Calculated properties

crystal	symmetry	system	method	remark	result
ordered In0.875Al0.125P0.875As0.125	Pm	neutral vacant phosphorus site (site 2 of 7), 32-atom cell	DFT-PBEsol	-	calculated E_gap (HOMO-LUMO) 0.000 eV
AlN	F-43m	Ru substituting for Al, 6.25% Ru	DFT-HSE06	-	calculated E_gap (HOMO-LUMO) 0.000 eV
ordered Sn0.375Ge0.375Si0.25	Pmm2	substitutional thallium impurity at the tin site (next to 4 Si), 1 in 12	DFT-r2SCAN	-	calculated E_gap (HOMO-LUMO) 0.000 eV
Rb2Te5	C2/m	neutral Rb interstitial, 28-atom cell	DFT-HSE06	-	calculated E_gap (HOMO-LUMO) 0.000 eV
ScTaO4	P21	N substituting for O (site 4 of 4), 12.5% N	PBE0	-	calculated E_gap (HOMO-LUMO) 3.081 eV; total magnetization of the cell 1 Bohr magnetons; highest spin moment of any atom 0.538 Bohr magnetons
stannite copper cadmium germanium selenide	-	-	vdW-DF-C09	-	calculated E_gap (HOMO-LUMO) 0.000 eV
In5GaAs4Sb2	P3m1	Si substituting for As (site 1 of 4), 1 in 12	DFT-HSE06	-	calculated E_gap (HOMO-LUMO) 0.000 eV
Ba2CaS3	P-3m1	As substituting for S (next to 3 Ba and 3 Ca), 1 in 12	DFT-HSE06	-	calculated E_gap (HOMO-LUMO) 1.080 eV; total magnetization of the cell 1 Bohr magnetons; highest spin moment of any atom 0.339 Bohr magnetons
Cu2CdGeS2Te2	C2	substitutional iodine impurity at the tellurium site, 1 in 8	DFT-PBEsol	-	calculated E_gap (HOMO-LUMO) 0.000 eV
In2TeSe	P3m1	neutral Se vacancy (site 2 of 2), 32-atom cell	DFT (LDA)	-	calculated E_gap (HOMO-LUMO) 0.158 eV
magnesium sesquicarbide (Mg2C3)	Pnnm	substitutional lithium impurity at the magnesium site, 1 in 16	DD-r2SCANH	-	calculated E_gap (HOMO-LUMO) 0.000 eV
La5Ru3Ga2	I213	substitutional zinc impurity at the gallium site, 1 in 8	DFT-HSE06	-	calculated E_gap (HOMO-LUMO) 0.000 eV
ordered Sn0.0625Ge0.5625Si0.375	R3m	neutral vacant silicon site (site 4 of 6), 48-atom cell	DFT-HSE06	doubtful: a label or description may not fit the structure that was computed	calculated E_gap (HOMO-LUMO) 0.000 eV
Ga2AlSb3	P63mc	neutral Sb vacancy (next to 3 Al and 1 Ga), 36-atom cell	DFT (LDA)	-	calculated E_gap (HOMO-LUMO) 0.000 eV
MgScSnN3	Cc	substitutional carbon impurity at the nitrogen site (next to 1 Mg, 2 Sc and 1 Sn), 1 in 24	BEEF-vdW	-	calculated E_gap (HOMO-LUMO) 0.517 eV
HfSTe	-	substitutional tin impurity at the hafnium site (12-fold site) in a sheet, 1 in 12	DFT-HSE06	doubtful	calculated E_gap (HOMO-LUMO) 0.128 eV
Bi3O4Br	P4/mmm	substitutional lead impurity at the bismuth site (8-fold site), 1 in 12	GW (G0W0 from HSE06)	-	calculated E_gap (HOMO-LUMO) 1.427 eV
In2Ga5As6Sb	Imm2	neutral As vacancy (site 2 of 6), 28-atom cell	HSE12s	doubtful: the moment doesn't fit the electron count, so bands are partly filled on this k-mesh	calculated E_gap (HOMO-LUMO) 0.000 eV; total magnetization of the cell 0.750 Bohr magnetons; highest spin moment of any atom 0.105 Bohr magnetons
PbCdSn2Se4	Pm	neutral vacant tin site (site 2 of 2), 32-atom cell	DFT-HSE06	-	calculated E_gap (HOMO-LUMO) 0.088 eV
SnSi2Ge3	Pm	neutral vacant tin site (site 1 of 2), 24-atom cell	DFT-HSE06	-	calculated E_gap (HOMO-LUMO) 0.000 eV
beta-CuCNS	R3m	Hf substituting for Cu, 1 in 8	SCAN0	-	calculated E_gap (HOMO-LUMO) 1.924 eV; total magnetization of the cell 3 Bohr magnetons; highest spin moment of any atom 1.221 Bohr magnetons
InAl2P2As	P63mc	substitutional silicon impurity at the arsenic site, 1 in 8	DFT-HSE06	-	calculated E_gap (HOMO-LUMO) 0.000 eV
Sn2Ge2SSe7	P3m1	neutral Sn interstitial, 36-atom cell	mBEEF	-	calculated E_gap (HOMO-LUMO) 0.000 eV
Rb3GaF6	P-1	substitutional cobalt impurity at the gallium site, 1 in 4	DD-r2SCANH	-	calculated E_gap (HOMO-LUMO) 9.593 eV; total magnetization of the cell 4 Bohr magnetons; highest spin moment of any atom 3.502 Bohr magnetons
Pb3Sn2S5	C2/m	substitutional phosphorus impurity at the sulfur site (next to 6 Pb), 1 in 15	DFT-HSE06	-	calculated E_gap (HOMO-LUMO) 0.000 eV
Na2AuSn3	P63/mmc	neutral vacant sodium site (16-fold site), 24-atom cell	mBEEF	-	calculated E_gap (HOMO-LUMO) 0.000 eV
BaB2VO6	R-3	substitutional aluminum impurity at the boron site, 1 in 8	r2SCANh	-	calculated E_gap (HOMO-LUMO) 1.757 eV; total magnetization of the cell 4 Bohr magnetons; highest spin moment of any atom 0.902 Bohr magnetons
Hg3Se2Te	Pmm2	In substituting for Hg (site 4 of 4), 1 in 12	DFT-HSE06	-	calculated E_gap (HOMO-LUMO) 0.000 eV
ordered In0.375Ga0.5Al0.125Sb	Cm	neutral vacant gallium site (site 4 of 4), 48-atom cell	r2SCAN+rVV10	-	calculated E_gap (HOMO-LUMO) 0.000 eV
Na2TlInS4	P2/m	Hg substituting for Tl, 1 in 4	DD-r2SCANH	-	calculated E_gap (HOMO-LUMO) 0.744 eV; total magnetization of the cell 1 Bohr magnetons; highest spin moment of any atom 0.184 Bohr magnetons
ilmenite-type ZnGeO3	R-3	Na substituting for Ge, 1 in 8	DFT-HSE06	-	calculated E_gap (HOMO-LUMO) 1.981 eV; total magnetization of the cell 3 Bohr magnetons; highest spin moment of any atom 0.494 Bohr magnetons
copper indium sulfide (CuInS2)	R3m	-	DFT-PBEsol	-	calculated E_gap (HOMO-LUMO) 0.000 eV